First-principles data

According to DFT-LDA, Ni2Zn2Ge [P-3m1] has a N(E) within ~0.2 eV of EF of 0.438 states/eV per atom.
According to PET-OMAD-S (machine-learned potential), NaAlS2 [I-42d] has a c44 of 21.34 GPa, a ν_VRH of 0.320, a longitudinal sound speed in the polycrystalline material of 4.980 km/s, an isotropic aggregate VS of 2.560 km/s and a Debye temperature derived from elastic moduli of 303.2 K.
At the DFT (PBEsol) level, K2Zn2AsSb [P-6m2] shows a bulk modulus B of 30 GPa.
According to DFT (r2SCAN), ZnAl4Sb4S [R3m] has a volume per atom of 27.7 Å^3/atom.
According to r2SCAN+rVV10, Ir3In [I4/mmm] has a volume per atom of 15.4 Å^3/atom.
According to DFT (PBEsol), WRu2Si [P4/mmm] (remark: without LO-TO splitting) has a highest Γ-point phonon frequency of 355 cm^-1.
According to rVV10, Mo3S2Se4 [P-3m1] (remark: without LO-TO splitting) has a highest Γ-point phonon frequency of 365 cm^-1.
At the r2SCAN+D3(BJ) level, BiSb3SeTe5 [R3m] shows a computed band gap of 0.31 eV.
According to BEEF-vdW, K3BAs2 [C2/c] has a formation energy from the elements of -0.38 eV atom⁻¹.
According to r2SCAN-L, Si5C3Ge2 [I-4m2] (biaxially strained by -0.8% in the (001) plane) has a volume per atom of 13.9 Å^3/atom.
At the TM level, AlBN2 [P-4m2] (+0.75% biaxial strain in the (110) plane) shows a computed band gap of 3.05 eV.
At the DFT (PBEsol) level, CaAuMnSi2 [I-4m2] shows a bulk modulus B of 95 GPa.
At the PBEsol+U level, SrZn2O3 [Immm] shows an effective mass of electrons of 0.27 mₑ.
According to DFT (r2SCAN), C54 TiGe2 (biaxially strained by -0.5% in the (001) plane) has a lowest ω_opt(Γ) (< 0 if imaginary) of 98.99 cm^-1.
According to AM05, MoRu3Al2 [P4/mmm] has a volume per atom of 13.6 Å^3/atom.
At the DFT-LDA level, Pt4CuAgGa2 [Cmmm] shows a N(E) within ~0.4 eV of EF of 0.258 states/eV per atom.
At the DFT (PBEsol) level, ZrGa [P4/mmm] shows a formation energy from the elements of -0.58 eV atom⁻¹.
At the hybrid DFT (HSE06) level, HfZr2Cu [P4/mmm] (biaxially strained by +0.8% in the (001) plane) shows a N(E) within ~0.2 eV of EF of 0.622 states/eV per atom, an average vF of 3.163 10⁵ m/s, a strain energy of 1.450 meV atom⁻¹ and a ⟨σ∥⟩ (tension positive) of 1.165 GPa.
According to DFT-LDA, γ-TiAl has a volume per atom of 15.2 Å^3/atom.
At the hybrid DFT (HSE06) level, Cu2GeTe3 [Imm2] (biaxially strained by +1% in the (010) plane) shows a volume per atom of 27.4 Å^3/atom.
According to HSE06+BSE, Li6AsO5I [F-43m] has a refractive index at 589 nm including excitonic effects of 1.875.
At the PET-OMAD-S (machine-learned potential) level, LiSeSbS [Pm] shows a bulk modulus B of 40 GPa.
According to DFT-LDA, Ag2Al2Se3S [C2] has an effective mass of electrons of 0.14 mₑ.
At the DFT (PBEsol) level, L10 VIr [P4/mmm] (biaxially strained by +1% in the (100) plane) (remark: without LO-TO splitting) shows a highest Γ-point phonon frequency of 236 cm^-1.